Compound  Symmetry  Case  Theory  Remark  Result
amorphous SiO2 with a surface OH density of 4.1 nm⁻²  -  reaction O-H* + O-La(OH)2* → (O)2La(OH)* + H2O (condensation; following O-H* + LaCp3 → O-La(C5H5)2* + CpH and then O-La(C5H5)2* + H2O → O-La(C5H5)(OH)* + CpH and then O-La(C5H5)(OH)* + H2O → O-La(OH)2* + CpH; the grafted La is bonded to two O and three OH of the surface), calculated in a cell of 1.45 square nanometers  r2SCAN+rVV10  one patch of a glass that a learned potential made; other bonds change too; the initial surface has a lower form  zero-point vibrational energy correction to the reaction energy with the products separated 0.01 eV
monoclinic HfO2(-111), initially bare, with O replaced by 2 F at 5.3 per nm²  -  recoil ejection of HfF4 from the surface, HfF4 with its bridging ligands kicked collectively along the outward normal, 3 Hf–O + 1 Hf–F + 4 F–Hf bonds to the surface, Hf depth 1.86 Å below the top atom, cell area 1.31 nm², 0 K  r2SCAN molecular dynamics  not checked against measurements  est. post-escape outward K.E. of HfF3 (recoil energy 16.23 eV) 0.56 eV; est. post-escape outward K.E. of HfF3 (recoil energy 22.66 eV) 8.13 eV
ligand dissociation over Al-terminated NiAl(100) (*Ni(CH3CH(CH3)NC(CH3)NC(CH3)CH3) → *Ni + *CH3CH(CH3)NC(CH3)NC(CH3)CH3)  -  -  optB88-vdW//rev-vdW-DF2  the same calculation in rev-vdW-DF2 missed its lab check; an earlier saddle may be higher  reaction barrier measured from the adsorbed reactant 0.98 eV
w-aluminum nitride  -  nearest-neighbor H_i–Ga_Al pair, charge 0, spin 1/2, about Cs symmetry, nucleus: H with 3 Al at 1.97 Å and 3 N at 2.11 to 2.12 Å, part of the defect and with the most spin  PBEsol on HSE06 geometries  this charge is never the stable one  isotropic hyperfine constant a of the ¹H nucleus 1007 MHz; ¹H anisotropic hyperfine constant b (A∥ = a + 2b) -0.26 MHz; integrated spin magnetization in the atom's Voronoi volume 0.489 electrons
adsorbate-free β-Si3N4(0001)  -  O atom (bonded to C and Ti; one of 2 alike) of intact adsorbed Ti(OiPr)4, adsorption density 0.67 nm⁻²  r2SCAN+rVV10  the surface is metastable, as it has a lower form  oxygen–carbon bond length 1.41 Å; oxygen–titanium bond length 1.80 Å; height above the topmost non-hydrogen atom of the adsorbate-free surface 2.4 Å
4H-silicon carbide  P6_3mc, #186  nearest-neighbor Sc_Si–Sc_Si pair, 4H polytype, charge -1, spin 1/2, on the quasi-cubic site of Si and the quasi-cubic site of Si, about C1 symmetry, nucleus: Sc with 4 C at 2.09 to 2.14 Å, part of the defect, 2.09 Å from the atom with the most spin  PBEsol on HSE06 geometries  transition-metal guests' couplings missed their lab check  scandium-45 isotropic hyperfine constant -8.33 MHz; anisotropic hyperfine constant b of ⁴⁵Sc (A∥ = a + 2b) 23.7 MHz
AlTiN2  I4_1/amd, #141  I_i center, ground-state site, I displaces host N from its site, NN shell 3 Al/3 Ti/11 N, ejected N off the lattice, I from gaseous I2  DFT-r2SCAN  not checked against measurements; the small cell strains the interstitial, raising its energy  energy of solution ΔE_sol (ZPE not included) 14.58 eV; zero-point-corrected energy of solution ΔE_sol 14.62 eV
HCOOH* on dmpd-precovered Ru(10-15) (1.2 dmpd/nm²)  -  1.69 nm² cell, dmpd: 2,4-dimethylpentadienyl  optB88-vdW//rev-vdW-DF2  the same calculation in rev-vdW-DF2 missed its lab check on clean surfaces; an adsorbed state may be short-lived; the clean surface's cell may differ in width  change in adsorbate binding energy from the clean surface (positive = weakened, negative = strengthened) -0.03 eV
non-crystalline In–Ga–Zn oxide with [In]:[Ga]:[Zn] = 3:2:1  -  9 non-hydroxyl O atoms (those within 4 Å of the defect) at interstitial H (charge +1; as a hydroxyl; nearest metals In at 2.3 Å, In at 2.5 Å, In at 2.6 Å, Zn at 2.7 Å and In at 2.8 Å)  DFT-r2SCAN  not checked against measurements; a learned potential made the glass; without the cell's charged background, about 0.2 eV higher per unit of positive charge  mean initial-state O 1s core-level shift (CLS) in binding energy vs. the same atoms without the defect 0.15 eV
bare Mo(110)  -  surface Mo atom (bonded to 10 Mo, and to N of the adsorbate; 0.1 Å above the adsorbate-free surface's top heavy atom) beside intact adsorbed SiH3(NEt2), coverage 0.89 per nm²  PBEsol ΔSCF on r2SCAN+rVV10 geometries  its lab check passed, but had no case like this; at best metastable, as a reacted form is lower  Mo 3d5/2 core-level binding energy (CLBE, Fermi-level reference, aligned to one measured peak) 227.82 eV; Mo 3d5/2 core-level shift with respect to the substrate line -0.07 eV
c-CH(CH2CH3)CH2CH2CH2CH2/Ir(100)  -  -  rev-vdW-DF2  this method missed its lab check on binding energies  ΔG_ads (harmonic approximation, 200 °C, 10 Pa) 0.26 eV; ΔG_ads (harmonic approximation, 300 °C, 10 Pa) 0.53 eV; ΔG_ads (harmonic approximation, 400 °C, 10 Pa) 0.79 eV
rutile TiO2  P42/mnm  Au on Ti's site, net spin 1 μB at charge -2 and 0 μB at charge -3, in a metastable form at charge -2  DD-r2SCAN  depends on the cell's size; a lower state was found; such values missed their lab check  reorganization energy in charge state -2, from the optimized geometry of charge state -3 0.71 eV; Huang–Rhys factor in charge state -2, starting from the geometry of charge state -3 15; energy of the effective phonon mode at charge -2, 1D configuration coordinate for the -2/-3 transition 37 meV; reorganization energy in charge state -3, from the optimized geometry of charge state -2 0.64 eV; Huang–Rhys factor in charge state -3, starting from the geometry of charge state -2 15; energy of the effective phonon mode at charge -3, 1D configuration coordinate for the -2/-3 transition 30 meV
reaction AlH3(N(CH3)3)* → AlH2(N(CH3)3)* + H* on Al-terminated RuAl(100) precovered with 5.6 Cl per nm²  -  1.07 nm² of surface per periodic cell  RPBE//rev-vdW-DF2  the search may have missed a lower arrangement of the layer; any barrier to entering the layer is left out  transition-state energy referenced to the vapour-phase reactant -1.35 eV
Pt(111)/wz-Al0.67Sc0.33N(0001)/Pt(111) heterostructure under short-circuit conditions  -  8 cation planes thick, ordered alloy with zigzag chains of the rarer cation, fcc Pt strained to fit the film, abrupt single-domain model, with Sc in place of all the outermost cations at its top interface  r2SCAN+rVV10  not checked against measurements  interface-averaged electron Schottky barrier in the up-polarized state minus that in the down-polarized state 0.31 eV; energy difference between the two polarisation directions (upward minus downward) -0.78 J/m^2; top-electrode voltage that equalises the energies of the two polarisation states (to first order) 0.35 V
non-crystalline In–Ga–Zn oxide with [In]:[Ga]:[Zn] = 5:1:3  -  In atom (bonded to 6 O; 3.86 Å from the defect) at an O vacancy with one H 2.4 Å away (charge -1; as H on metal; the missing O was bonded to 2 In, 1 Ga and 1 Zn; the metals nearest to the vacant site are In at 1.5 Å, In at 1.8 Å, Zn at 2.6 Å, Ga at 2.9 Å and Zn at 3.7 Å)  LAK on r2SCAN geometries  such values missed their lab check, which had only other elements; a learned potential made the glass; it may ionize in a larger cell; metals trap two of the electrons, and in HSE06 such forms are almost never as stable as charge +1  C_Q(¹¹⁵In) -320 MHz
a free-standing (101) film of 8 cation layers cut from polar orthorhombic (Pca21) Hf0.5Zr0.5O2  -  polar axis c, Hf and Zr in alternate planes, at -1.5% biaxial strain, with 1 × (OH⁻ added on the positive face and H⁺ added on the negative face) per 36 Å² cell  one-shot HSE06 on r2SCAN+rVV10 orbitals and geometries  not checked against measurements; the bare film is only metastable  H2O uptake energy of the bare film, normalised to the number of charge pairs placed on its faces (negative if favourable) -3.203 eV
Ga2O3 with an amorphous structure  -  O atom (bonded to 3 Ga; 2.66 Å from the defect) at an O vacancy with one H 2.4 Å away (charge -1; as H on metal; the missing O was bonded to 4 Ga; the metals nearest to the vacant site are Ga at 1.2 Å, Ga at 1.5 Å, Ga at 3.2 Å, Ga at 3.4 Å and Ga at 3.4 Å)  HSE06 on r2SCAN geometries  such values missed their lab check; a learned potential made the glass; metals trap two of the electrons  ¹⁷O NMR quadrupolar coupling parameter C_Q 6.34 MHz
CoSi  P213  free-standing 1.1 nm thick (100) film, 20 atomic layers, both faces Co/Si-terminated and cut 0.87 Å above the next Co/Si layer, with 5.2 N atoms/nm² adsorbed in an ordered layer on the top face, 300 K, current along the less conductive in-plane <100> axis  DFT-r2SCAN  not checked against measurements; magnetic here, unlike the bulk, perhaps spuriously; functionals differ widely on its moments; the adsorbed layer is unstable against desorbing as molecules  ballistic conductance per width G/W at -0.2 eV relative to the Fermi level 3.33 G₀/nm; ballistic conductance per width G/W at -0.1 eV relative to the Fermi level 2.41 G₀/nm; ballistic conductance per width G/W at +0.1 eV relative to the Fermi level 2.99 G₀/nm; ballistic conductance per width G/W at +0.2 eV relative to the Fermi level 2.80 G₀/nm
Si(110), with one H on each top Si atom  -  etch step (*Si)Si(OH)3 + HF(g) → *SiH + SiF(OH)3(g) (HF breaking the last Si-Si back bond; once the site has reacted with 2 H2O), 1.25 nm² cell  transition-state theory on rev-vdW-DF2//r2SCAN+rVV10  r2SCAN+rVV10 missed its lab check on barriers  log₁₀[r(1 Torr, 25 °C)/s⁻¹] for reaction from the gas phase (r per free site) -15.3; log₁₀[r(1 Torr, 250 °C)/s⁻¹] for reaction from the gas phase (r per free site) -7.6; log₁₀[r(1 Torr, 600 °C)/s⁻¹] for reaction from the gas phase (r per free site) -3.4; log10 k (k in s⁻¹, reaction from the adsorbed state, 25 °C) -12.7; log10 k (k in s⁻¹, reaction from the adsorbed state, 250 °C) -2.0; log10 k (k in s⁻¹, reaction from the adsorbed state, 600 °C) 3.7
hydroxylated α-Al2O3 substrate, (0001) face, bridging OH site density 15.3 nm⁻²  -  reaction O-H* + Ga2Cl6 → O-Ga2Cl5* + HCl (first ligand exchange), cell cross-section 1.37 nm² parallel to the surface  RPBE//r2SCAN+rVV10  not checked against measurements  E_rxn at the most stable site found (separated products vs. separated reactants) 0.29 eV
cubic diamond (carbon)  -  Fe_i center, in the q = +2 charge state  DFT-PBEsol  from a small supercell, whose images affect the defect strongly  d(Fe–C) for the 3 closest C atoms 1.76 Å; harmonic iron–carbon stretch constant for the 3 closest carbon atoms 23.1 eV/Å²; interatomic distance r(Fe–C) to the 4th closest C atom 1.77 Å; spring constant along the line from iron to the 4th closest carbon atom 20.2 eV/Å²; distance from Fe to each of its 5th through 7th closest C neighbors 1.89 Å; Fe–C stretching force constant for the 5th to 7th nearest C atoms 14.6 eV/Å²
the reaction HCOOH* → COOH* + H* on Rh(111) precovered with 9.9 F per nm²  -  1.01 nm² cell  harmonic transition-state theory on RPBE//rev-vdW-DF2  the barrier may be too high, as the path starts above the reactants' lowest state; any barrier to entering the layer is left out  log₁₀ of the reaction probability per gas-surface collision at 300 °C, without blocking by the layer -10.9